Within r2SCAN+rVV10, BrCs2N3 (space group P4/mbm, No. 127) is found to have an elastic constant C11 of 32.4 GPa, an elastic constant C12 of 13.6 GPa, an elastic constant C13 of 12.7 GPa, an elastic constant C33 of 31.3 GPa, an elastic constant C44 of 10.5 GPa and an elastic constant C66 of 10.6 GPa.
AuCo2Ta2 (space group P4/mbm, No. 127) was studied in DFT-r2SCAN, where its bulk modulus equals 213 GPa.
Within r2SCAN+rVV10, CsS8Tl2U3 (space group Cm, No. 8) is found to have a number of 5p electrons per cesium atom in filled states of 6.0, a centroid of the occupied Cs 5p PDOS (E_VBM = 0) of -8.50 eV, a number of 6s electrons per thallium atom in filled states of 1.9, a centroid of the occupied Tl 6s PDOS (E_VBM = 0) of -4.81 eV, a number of 6p electrons per thallium atom in filled states of 0.9 and a number of 6d electrons per uranium atom in filled states of 2.4.
Al3Ti5Zn (space group P6_3/mcm, No. 193) was studied in DFT-r2SCAN, where its mean Bader basin volume V_Bader of Ti equals 13.0 Å³, its mean Bader basin volume V_Bader of Zn equals 17.4 Å³ and its mean Bader basin volume V_Bader of Al equals 21.0 Å³.
Cl6KRb2U (space group C2/m, No. 12) was studied in r2SCAN+U, where its effective mass of electrons equals 0.55 m₀.
Within DFT-r2SCAN, CuFePd4 (space group Cmmm, No. 65) is found to have an elastic constant C11 of 237 GPa, an elastic constant C12 of 162 GPa, an elastic constant C13 of 135 GPa, an elastic constant C22 of 217 GPa, an elastic constant C23 of 163 GPa and an elastic constant C33 of 237 GPa.
Within DFT-r2SCAN, PtRuV2 (space group C2/m, No. 12) is found to have a mean Bader basin volume V_Bader of V of 9.3 Å³, a mean Bader basin volume V_Bader of Ru of 16.7 Å³ and a mean Bader basin volume V_Bader of Pt of 19.5 Å³.
CuPd2Ti (space group Pmmn, No. 59) was studied in DFT-r2SCAN, where its R at λ = 450 nm equals 52 %, its R at λ = 550 nm equals 56 %, its R at λ = 633 nm equals 58 % and its R at λ = 650 nm equals 58 %.
Within r2SCAN+rVV10, YScTe3 (space group P21/m) is found to have a distance between the nearest scandium and tellurium atoms of 2.89 Å and a distance between the nearest yttrium and tellurium atoms of 2.96 Å.
Cl2K2O2 (space group P-3m1, No. 164) was studied in r2SCAN+rVV10 shifted to the HSE06 gap, where its photon energy at which the direct absorption coefficient reaches 1 μm⁻¹ equals 3.80 eV, its calculated E_onset − E_g equals 0.13 eV, its photon energy at which the direct absorption coefficient reaches 10 μm⁻¹ equals 3.85 eV, its linear absorption coefficient (direct transitions, 589 nm) equals 0.00 per μm and its ideal PCE at 0.5 μm absorber thickness (direct transitions only) equals 0.3 %.
Ge3RhY (space group Pmn2_1, No. 31) was studied in DFT-r2SCAN, where its Y 4d contribution to N(E_F) in states per eV per Y atom equals 0.26, its Rh 4d contribution to N(E_F) in states per eV per Rh atom equals 0.23, its Ge 4s contribution to N(E_F) in states per eV per Ge atom equals 0.028 and its Ge 4p contribution to N(E_F) in states per eV per Ge atom equals 0.20.
La2NSe (space group R-3m, No. 166) was studied in DFT-r2SCAN, where its dip position in the reflection spectrum equals 620 nm and its reflectance at the dip equals 8 %.
CoLa4Pt (space group C2/c, No. 15) was studied in DFT-r2SCAN, where its imaginary part of the dielectric constant due to interband transitions at 3 eV equals 11 and its imaginary part of the dielectric constant due to interband transitions at 5 eV equals 7.7.
Within r2SCAN+U, CaMnO4Si (space group Cmcm, No. 63) is found to have a magnitude of C_Q(Mn) of 62.1 MHz, a highest zero-field quadrupole resonance frequency of the Mn nuclei of 17.1 MHz, a V_zz(Si) of 1.34 ×10²¹ V/m² and an asymmetry parameter η of the Si EFG tensor of 0.71.
AuGaTe4 (space group C2/m) was studied in r2SCAN+rVV10, where its ΔH_f equals -0.11 eV atom⁻¹.
Within r2SCAN+U, MgNiO9P2Sn (space group Pnma, No. 62) is found to have a saturation magnetic polarisation J_s of 0.14 T.
Within r2SCAN+rVV10, Rb3Np3SnS8 (space group R-3m) is found to have an in-plane (ab) electron effective mass of 0.59 m₀.
Within DFT-r2SCAN, Hf2ZrO (space group Pnna) is found to have a Re(ε) at 633 nm of 4.6 and an Im(ε) at 633 nm of 19.
Within DFT-r2SCAN, Ba3In4Sn2 (space group C2/m) (remark: metallic, and in good metals electrons carry most of the heat) is found to have a B/G of 1.44, a P-wave velocity V_P of 3.32 km/s, a transverse wave speed c_T of 2.00 km/s, a v_m of 2.21 km/s, a Debye temperature of 200 K and a minimum lattice thermal conductivity κ_min of 0.38 W/m-K.
Within DFT-r2SCAN, BaCa2Sr5 (space group Pbam, No. 55) is found to have a ΔH_f of 0.02 eV atom⁻¹.
CoO9Sr3Ta2 (space group P-3m1, No. 164) was studied in r2SCAN+U, where its in-plane (ab) electron effective mass equals 0.77 m₀ and its electron effective mass along c equals 1.0 m₀.
Within r2SCAN+rVV10 shifted to the HSE06 gap, AgCl5KLa (space group C2/c, No. 15) is found to have a photon energy at which the direct absorption coefficient reaches 1 μm⁻¹ of 5.09 eV, a calculated E_onset − E_g of 0.05 eV, a photon energy at which the direct absorption coefficient reaches 10 μm⁻¹ of 5.29 eV, a linear absorption coefficient (direct transitions, 589 nm) of 0.00 per μm and an ideal PCE at 0.5 μm absorber thickness (direct transitions only) of 0.0 %.
HfN3Ti2 (space group Immm, No. 71) was studied in DFT-r2SCAN, where its unscreened intraband plasma energy equals 6.98 eV, its smallest eigenvalue of the unscreened plasma frequency tensor equals 6.13 eV, its lowest bulk plasmon energy equals 2.78 eV, its transparency window width above the plasmon energy equals 0.00 eV, its plasmonic FOM (−Re ε/Im ε) at 633 nm equals 3.5 and its absorptance averaged over the solar spectrum in the opaque limit equals 24 %.
NiPdUO6 (space group P42nm) was studied in DFT-HSE06, where its largest sphere-integrated Ni moment magnitude equals 1.70 Bohr magnetons.
Within r2SCAN+rVV10, BaCaLa2Te4 (space group P2/m, No. 10) is found to have a number of 5p electrons per barium atom in filled states of 6.0, a mean energy of the filled barium 5p states measured from the Fermi level of -14.46 eV, a number of 5d electrons per lanthanum atom in filled states of 2.2, a number of 4f electrons per lanthanum atom in filled states of 0.2, a mean energy of the filled lanthanum 4f states measured from the Fermi level of -2.43 eV and a number of 5s electrons per tellurium atom in filled states of 1.7.
Within DFT-r2SCAN, Ba3Ge4La2 (space group P2_1/c, No. 14) is found to have a mean Bader basin volume V_Bader of Ba of 29.8 Å³, a mean Bader basin volume V_Bader of La of 26.9 Å³ and a mean Bader basin volume V_Bader of Ge of 37.3 Å³.
Ge2Mn2Y (space group I4/mmm, No. 139) was studied in DFT-r2SCAN, where its volume dependence of the magnetic moment, ∂ln m/∂ln V equals 0.69 and its bulk modulus B equals 84.7 GPa.
Ba2CaPtSr (space group P4/mmm, No. 123) was studied in DFT-r2SCAN, where its dip position in the reflection spectrum equals 450 nm and its reflectance at the dip equals 23 %.
Within DFT-HSE06, Ca2GaNSn (space group P2_1/m, No. 11) is found to have a calculated band gap in the presence of spin-orbit coupling of 0.00 eV.
BSb3Ti5 (space group P6_3/mcm, No. 193) was studied in DFT-r2SCAN, where its mean Bader charge on titanium atoms equals 1.19 e, its mean Bader charge on boron atoms equals -1.62 e and its mean Bader charge on antimony atoms equals -1.44 e.
Au4CuGa2 (space group R-3m, No. 166) was studied in DFT-r2SCAN, where its ΔH_f equals -0.11 eV atom⁻¹.
Within r2SCAN+rVV10, AgLa2Te4 (space group P2_1/m, No. 11) is found to have a plasma energy of 3.10 eV, a Fermi-surface rms average of v_F of 10.4 ×10⁵ m/s, a ρλ of 57.2 ×10⁻¹⁶ Ω m², an ω_p,min of 0.68 eV, a plasma frequency along the direction where it is highest of 5.27 eV and a product of bulk resistivity and mean free path (ρ_0λ) along the optimal axis of 21.2 ×10⁻¹⁶ Ω m².